DFT results

Calculations on V2CrCo (P4/mmm) with GGA-PBEsol yield an elastic stiffness constant C13 of 152.1 GPa, an elastic stiffness constant C33 of 392.2 GPa, an elastic stiffness constant C44 of 63.15 GPa, a largest single-site spin moment (m_max) of 0.748 μ_B, a νH of 0.346 and a polycrystalline longitudinal sound velocity of 6.716 km s⁻¹.

Calculations on CsKNa2Te2 (P-3m1, #164) with GGA-PBEsol yield an elastic stiffness constant C13 of 8.15 GPa, an elastic stiffness constant C33 of 20.08 GPa, an elastic stiffness constant C44 of 9.94 GPa, a νH of 0.223, a polycrystalline longitudinal sound velocity of 2.885 km s⁻¹ and a vt (polycrystal) of 1.723 km s⁻¹.

With GGA-PBEsol, we obtain for WIr2Al (P4/mmm, #123) an elastic stiffness constant C13 of 207.3 GPa, an elastic stiffness constant C33 of 424.0 GPa, an elastic stiffness constant C44 of 204.5 GPa, a νH of 0.253, a polycrystalline longitudinal sound velocity of 5.498 km s⁻¹ and a vt (polycrystal) of 3.160 km s⁻¹.

With GGA-PBEsol, we obtain for NbAu2Ag (R3m, #160) an elastic stiffness constant C13 of 124.8 GPa, an elastic stiffness constant C33 of 250.8 GPa, an elastic stiffness constant C44 of 44.63 GPa and a νH of 0.443.

Calculations on GdPd2Si3 (P6/mmm, #191) with r²SCAN yield an elastic stiffness constant C13 of 89.12 GPa, an elastic stiffness constant C33 of 268.0 GPa, an elastic stiffness constant C44 of 30.99 GPa, a highest zone-center phonon frequency of the computed cell of 387.4 cm-1, a largest single-site spin moment (m_max) of 7.085 μ_B and a νH of 0.374.

With GGA-PBEsol, we obtain for Co4Pt3Pd2Ni (P4/mmm) an elastic stiffness constant C13 of 176.1 GPa, an elastic stiffness constant C33 of 323.7 GPa, an elastic stiffness constant C44 of 140.5 GPa, a largest single-site spin moment (m_max) of 1.921 μ_B, a νH of 0.290 and a polycrystalline longitudinal sound velocity of 5.242 km s⁻¹.

With GGA-PBEsol, we obtain for Ni2AuZn (P4/mmm) an elastic stiffness constant C13 of 168.1 GPa, an elastic stiffness constant C33 of 227.1 GPa, an elastic stiffness constant C44 of 107.6 GPa, a largest single-site spin moment (m_max) of 0.258 μ_B, a νH of 0.342 and a polycrystalline longitudinal sound velocity of 4.682 km s⁻¹.

With GGA-PBEsol, we obtain for K4H3F (I4/mmm, #139) an elastic stiffness constant C13 of 7.77 GPa, an elastic stiffness constant C33 of 38.52 GPa, an elastic stiffness constant C44 of 11.04 GPa, a νH of 0.217, a polycrystalline longitudinal sound velocity of 4.452 km s⁻¹ and a vt (polycrystal) of 2.675 km s⁻¹.

Calculations on Rh2Co3 (R-3m) with GGA-PBEsol yield an elastic stiffness constant C13 of 119.0 GPa, an elastic stiffness constant C33 of 450.2 GPa, an elastic stiffness constant C44 of 101.3 GPa, a largest single-site spin moment (m_max) of 1.800 μ_B, a νH of 0.276 and a polycrystalline longitudinal sound velocity of 6.188 km s⁻¹.

With GGA-PBEsol, we obtain for ordered Sr0.8Ca0.2Te (I4/mmm, #139) an elastic stiffness constant C13 of 10.99 GPa, an elastic stiffness constant C33 of 87.79 GPa, an elastic stiffness constant C44 of 15.34 GPa, a νH of 0.246, a polycrystalline longitudinal sound velocity of 3.692 km s⁻¹ and a vt (polycrystal) of 2.144 km s⁻¹.

With GGA-PBEsol, we obtain for AgCuAl2S4 (I-42m) an elastic stiffness constant C13 of 70.99 GPa, an elastic stiffness constant C33 of 104.8 GPa, an elastic stiffness constant C44 of 35.10 GPa, a νH of 0.354, a polycrystalline longitudinal sound velocity of 5.616 km s⁻¹ and a vt (polycrystal) of 2.667 km s⁻¹.

Calculations on Hf5Mn4Fe (P4/mmm, #123) with GGA-PBEsol yield an elastic stiffness constant C13 of 102.1 GPa, an elastic stiffness constant C33 of 305.6 GPa, an elastic stiffness constant C44 of 57.24 GPa, a largest single-site spin moment (m_max) of 0.933 μ_B, a νH of 0.314 and a polycrystalline longitudinal sound velocity of 4.574 km s⁻¹.